We ran HSE on Ta6CSb (R-3) and found that its volume per atom is 16.9 Å³/atom.
We ran HSE on Zr2NbCo6Sn3 (Immm) and found that its volume per atom is 15.2 Å³/atom.